gaseous SeO, name: selenium monoxide by G0W0@ωB97X-D3(BJ)//ωB97X-D3(BJ) (remark: not checked against measurements) → binding energy of occupied level 7 (counted from the highest, with levels of like energy grouped) 22.0 eV, binding energy of occupied level 8 (counted from the highest, with levels of like energy grouped) 30.1 eV, binding energy of occupied level 9 (counted from the highest, with levels of like energy grouped) 31.6 eV
Ga-Zn-O in the amorphous phase (Ga:Zn at. ratio 1:1), O atom (bonded to 1 Ga and 3 Zn at 1.91 to 2.17 Å), defect-free, quenched sample 8 by r2SCAN (remark: such values missed their lab check; a learned potential made the glass) → quadrupole coupling C_Q of ¹⁷O -2.87 MHz, field-gradient asymmetry η 0.69
a-In–Ga–Zn–O with cation ratio In:Ga:Zn = 3:2:1, In atom (bonded to 6 O; 3.33 Å from the defect) at an O vacancy holding one H (charge -1; as H on metal; the missing O was bonded to 2 In and 2 Ga; nearest metals Ga at 1.6 Å, Ga at 1.7 Å, In at 2.5 Å, In at 2.9 Å and In at 3.5 Å) by HSE06 on r2SCAN geometries (remark: such values missed their lab check, which had only other elements; a learned potential made the glass; metals trap two of the electrons, and in HSE06 such forms are almost never as stable as charge +1; includes a lasting rearrangement of the glass) → quadrupole coupling C_Q of ¹¹⁵In 176 MHz
low quartz (SiO2), (Vac_{O} + F_{O}) complex, net spin 1 μB at charge +2 and 0 μB at charge +1, in a metastable form at charge +2 by DD-r2SCAN (remark: one charge is never the lowest (negative U); the pair isn't bound at some charges; such barriers missed their lab check, and real ones can be far lower) → classical capture barrier from the configuration-coordinate curves (hole capture at charge +1) 0.03 eV, Marcus capture barrier (hole capture at charge +1) 0.09 eV
first transition state in the aqueous cleavage of the Si-O bond of Si(OH)3-OGa(OH)2(H2O) (a cluster model of a silicate of Ga) by H3PO4, 3 further explicit waters, etchant at 1 mol/L, associative path; at this point: Si-O forms by B3LYP-D4/C-PCM → Si-O distance (bond to the leaving group) 1.681 Å, magnitude of the imaginary frequency 182 cm-1, Si-O distance (forming bond) 2.280 Å, angle between the forming bond and the bond to the leaving group 83 degrees
step HCHO* → CH2* + O* on DMPD-precovered Ru(0001) (1.3 DMPD/nm²), 1.59 nm² cell, dmpd: 2,4-dimethylpentadienyl by harmonic transition-state theory on rev-vdW-DF2 (remark: this method missed its lab check on clean surfaces' barriers) → log10 of the forward rate constant in s⁻¹ (200 °C) 2.3, log10 of the forward rate constant in s⁻¹ (300 °C) 4.3, log10 of the forward rate constant in s⁻¹ (400 °C) 5.7, log10 of the backward rate constant in s⁻¹ (300 °C, per site at unit coverages) -5.4
bare (110)-oriented RuO2 surface, recoil ejection of O from the surface, kick along the outward normal to the O atom, which has 2 O-Ru bonds to the surface and is outermost, 1.18 nm² cell at 0 K by RPBE on r2SCAN geometries (remark: not checked against measurements) → frozen-atom removal energy (to take neutral O far away with every atom frozen) 5.15 eV
In-Ga-O in the amorphous phase (In:Ga at. ratio 2:1), Ga atom (bonded to 4 O; 2.51 Å from the defect) at interstitial H (charge -1; as H on metal; nearest metals Ga at 1.8 Å, In at 1.9 Å, Ga at 2.5 Å, Ga at 2.9 Å and Ga at 3.1 Å) by LAK on r2SCAN geometries (remark: such values missed their lab check; a learned potential made the glass; usually not the lowest form at this charge) → quadrupole coupling C_Q of ⁷¹Ga -10.4 MHz
Zn2SnO4 (P4122) with Sb on 3.12% of the Zn sites (7.7×10²⁰ cm⁻³), periodic array of neutral dopants, site beside 4 O, at the undoped r2SCAN lattice, site symmetry 2, no spin-orbit coupling by LAK on r2SCAN geometries (remark: not checked against measurements) → Fermi level above the conduction band edge (undoped host with as many electrons in jellium) 0.947 eV
4H-SiC (space group P63mc), B on Si's site next to interstitial O, 4H polytype, charge 0, C1 but nearly Cs symmetry, local vibrational mode: the highest of 3, shared by the defect's O and B by RPBE at r2SCAN's lattice → harmonic wavenumber 1189 cm-1
homogeneous gas-phase protolytic reaction between TaH(CH3)2Cl2 and H2 producing TaH2(CH3)Cl2 and CH4 by PW6B95-D3(BJ)//ωB97X-D3(BJ) (remark: the same calculation in ωB97M-V missed its lab check on activation energies) → activation enthalpy at 298 K (from separated reactants, singlet path) 89.7 kJ/mol
IrO2 (space group P4_2/mnm, #136), vacancy-mediated migration of Sb, on Ir's site, paired with a vacancy of Ir by optB86b-vdW on r2SCAN geometries (remark: not checked against measurements; a structure wasn't relaxed in its final electronic state) → solute-vacancy binding energy (positive if they attract) 0.36 eV
In-Zn-O in the amorphous phase (In:Zn at. ratio 5:1), In atom (bonded to 6 O at 2.08 to 2.33 Å), defect-free, quenched sample 6 by r2SCAN (remark: such values missed their lab check, which had only other elements; a learned potential made the glass) → quadrupole coupling C_Q of ¹¹⁵In -185 MHz, field-gradient asymmetry η 0.82
Ga-Zn-O in the amorphous phase (Ga:Zn at. ratio 5:1), O atom (neighbours Ga at 1.81 Å (which has 4 O), Zn at 1.96 Å (4 O), Zn at 2.13 Å (6 O)), defect-free, quenched sample 5, 1 eV broadening, energy scale calibrated to ZnO's measured peak by LAK with a full core hole on r2SCAN geometries (remark: such values missed their lab check; a learned potential made the glass) → onset of the O K-edge absorption (where the cross-section reaches 0.25 Mb) 531.47 eV, centroid of the O K-edge absorption (over 528 to 548 eV) 538.07 eV, peak energy of the O K-edge absorption (1st of 4 peaks) 533.8 eV, peak energy of the O K-edge absorption (2nd of 4 peaks) 536.3 eV, peak energy of the O K-edge absorption (3rd of 4 peaks) 539.8 eV, peak energy of the O K-edge absorption (4th of 4 peaks) 546.0 eV
reactant complex of the gas-phase protolysis Ni(tmeda)Cl2 + (CH3)2NNH2 → Ni(CH3N(CH3)NH)(tmeda)Cl + HCl, triplet; tmeda: tetramethylethylenediamine by ωB97X-D3(BJ) → Ni-Cl distance (bond that the reaction breaks) 2.30 Å, Ni-Cl Mayer bond order (bond that the reaction breaks) 0.68, H-N distance (bond that the reaction breaks) 1.02 Å, H-N Mayer bond order (bond that the reaction breaks) 0.97, Ni-N distance (bond that the reaction forms) 2.26 Å, Ni-N Mayer bond order (bond that the reaction forms) 0.32
ZrO2:(La,F) in the polar Pca2₁ phase, 6.25% cation-site La and 3.12% anion-site F, stress-free, one quasi-random Zr30La2O62F2 cell, uniform polarization reversal with oxygen crossing the cation planes, through Pbcm by HSE06 on r2SCAN+rVV10 geometries → calculated band gap (at the transition state) 5.44 eV
In-Ga-O in the amorphous phase (In:Ga at. ratio 1:1), In atom (neighbours O at 2.11, 2.14, 2.29, 2.31 and 2.35 Å; H at 1.80 Å; nearest metal Ga at 3.19 Å; 1.8 Å from the defect) at two interstitial H from a split H2 (charge 0; as one H on metal and a hydroxyl; the metals nearest to either H are In at 1.8 Å, Ga at 2.3 Å, In at 2.7 Å, In at 2.7 Å and In at 2.8 Å) by LAK ΔSCF on r2SCAN geometries (remark: not checked against measurements; a learned potential made the glass) → core-level In 3d binding-energy shift (relative to its element's mean in the defect-free film) -0.35 eV
otherwise H-terminated Si(001)-(2×1) with rebonded SB steps, reaction Cl* + H* → HCl(g) (recombinative desorption) at the two atoms of the upper terrace's last dimer (Si-Cl and Ge-H), 4.73 nm² cell by RPBE//r2SCAN+rVV10 (remark: r2SCAN+rVV10 missed its lab check on barriers; no saddle was found) → activation barrier 2.05 eV
surface-hydroxylated (0001) α-Al2O3 (areal density of bridging OH = 15.3 nm⁻²), surface O atom (bonded to 2 Al, and to Hf of the adsorbate; level with the adsorbate-free surface's top heavy atom; O-Al 1.83 to 1.91 Å, O-adsorbate Hf 1.92 Å) beside the adsorbed product of the step O-H* + O-HfCl3* → (O)2HfCl2* + HCl (earlier: HfCl4 binds at O-H and loses Cl as HCl), coverage 0.73 per nm² by r2SCAN on r2SCAN+rVV10 geometries (remark: the product may have lower forms) → Bader charge of O (ground state) -1.43 e, Bader charge of O (with the core hole, counting its charge) -0.84 e
reaction Zr(CH3O)* + H* → Zr* + CH3OH* on Al-terminated D023-ZrAl3(110) by harmonic transition-state theory on RPBE//rev-vdW-DF2 (remark: the saddle is only one stage's, and another may be higher; DFT didn't follow the whole path) → log10 of the forward rate constant in s⁻¹ (200 °C, per site at unit coverages) -12.8, log10 of the forward rate constant in s⁻¹ (300 °C, per site at unit coverages) -8.4, log10 of the forward rate constant in s⁻¹ (400 °C, per site at unit coverages) -5.4, log10 of the backward rate constant in s⁻¹ (300 °C, per site at unit coverages) 9.7
HfO2:Se in the polar Pca21 orthorhombic phase, 1.56% anion-site substitution, stress-free, Hf32O63Se cell by r2SCAN (remark: not checked against measurements) → lattice constant a 5.269 Å, lattice constant b 5.056 Å, lattice constant c 5.072 Å
SiHCl3 on Si-terminated TaSi2(10-12) with 15.7 F atoms per nm² preadsorbed, 1.53 nm² cell by r2SCAN+rVV10//rev-vdW-DF2 (remark: the same calculation in rev-vdW-DF2 missed its lab check on clean surfaces; the surface itself rearranges; the layer rearranges into a lower form than its reference; the layer has a lower arrangement that the search missed; the search may have missed a lower arrangement of the layer; may include a further rebuilding of the surface) → adsorption energy (negative if bound) -0.42 eV
ordered Mg0.75Cd0.25Te (space group P-43m, #215), point defect F_{i}, an ordered alloy by DD-RSH-CAM (remark: a lower state may be missing; a further charge may be stable; this method missed its lab check) → lowest stable charge -1 e
gas-phase dissociative electron attachment e⁻ + Te(NH2)(NEt2) → Te(NH2)⁻ + NEt2 by r2SCAN-D4//ωB97X-D3(BJ) (remark: not checked against measurements) → thermochemical threshold energy at 0 K 0.07 eV
the reaction MoH2Cp2* → MoH2(Cp)* + (Cp)* on Mo(321) precovered with 6.6 CO per nm², 1.67 nm² cell by harmonic transition-state theory on r2SCAN+rVV10//rev-vdW-DF2 (remark: the same calculation in rev-vdW-DF2 missed its lab check on clean surfaces' barriers; an adsorbate's ring lies on the surface, and has nearly left its metal; the barrier may be too high, as the path starts above the reactants' lowest state; may be too fast, as any rise to the separated fragments isn't counted) → log10 of the forward rate constant in s⁻¹ (200 °C) 7.9, log10 of the forward rate constant in s⁻¹ (300 °C) 8.7, log10 of the forward rate constant in s⁻¹ (400 °C) 9.3
amorphous InGaZnO4, O atom (bonded to 3 In; 3.06 Å from the defect) at interstitial H (charge -1; as H on metal; nearest metals In at 1.8 Å, In at 2.2 Å, Zn at 2.4 Å, Ga at 3.1 Å and Ga at 3.3 Å) by LAK on r2SCAN geometries (remark: such values missed their lab check; a learned potential made the glass; usually not the lowest form at this charge; includes a lasting rearrangement of the glass) → quadrupole coupling C_Q of ¹⁷O 4.33 MHz
MoSi2 (space group I4/mmm, #139), Cd dissolved, rich limits set by the pure elements or spontaneous vacancies, ignoring other compounds by PBEsol on r2SCAN geometries (remark: the same calculation in r2SCAN missed its lab check; may not be converged with the cell's size; this route is in doubt) → equilibrium activation energy of diffusion by Si vacancies, from its most stable site (Mo-rich) 2.53 eV, equilibrium activation energy of diffusion by Si vacancies, from its most stable site (Si-rich) 3.44 eV
intermediate in the aqueous cleavage of the Si-N bond of SiCl(OH)2-NHSiH3 (a cluster model of nitride with leftover Cl) by H3PO4 with H3O⁺, 3 further explicit waters, etchant at 1 mol/L, its parts already together, associative path; at this point: adduct by ωB97M-V/SMD//B3LYP-D4 → Si-N Wiberg bond order (bond to the leaving group) 0.47, intrinsic atomic orbital charge on the central Si 1.77 e, intrinsic atomic orbital charge on the leaving N -0.94 e
aqueous [Cu(NO3)3]²⁻, distorted trigonal planar, singlet, ligand bound by 3 O; ligand, in any protonation state: nitrate by ωB97M-V/SMD//B3LYP-D4 with no outer waters → HOMO energy -8.357 eV, LUMO energy (may be a diffuse state) 0.821 eV, continuum solvation energy -647.3 kJ/mol, dipole moment (about the center of mass) 2.88 D
adlayer of chd on Al/Ru-terminated RuAl(110), 1.77 nm² cell, chd: 1,3-cyclohexadiene by r2SCAN+rVV10//rev-vdW-DF2 (remark: not checked against measurements; lies above a mixture of thinner and denser layers in rev-vdW-DF2; the slab's lower magnetic state isn't used) → mean adsorption energy per adsorbate (negative if bound) (2.8 per nm²) -1.95 eV
SnF4 (001) surface, reaction Sn(Me2amd)* + F* + H(Me2amd)(g) → Sn(Me2amd)2* + HF(g) (Me2amd = N,N'-dimethylacetamidinate) at a top Sn atom (originally bonded to 6 F), 1.65 nm² cell by RPBE//r2SCAN+rVV10 (remark: not checked against measurements) → reaction energy of the ligand's uptake 0.02 eV
intergranular diffusion of Cl along the Σ5 (310)[001] symmetrical tilt boundary in fcc Cu by PBEsol (remark: the same calculation in r2SCAN missed its lab check) → activation energy including any defect formation (along [001]) 0.87 eV, activation energy including any defect formation (along [1-30]) 1.33 eV, activation energy in the easiest direction minus the bulk's -0.73 eV, activation energy in the easiest direction minus the bulk's, plus the segregation energy -1.83 eV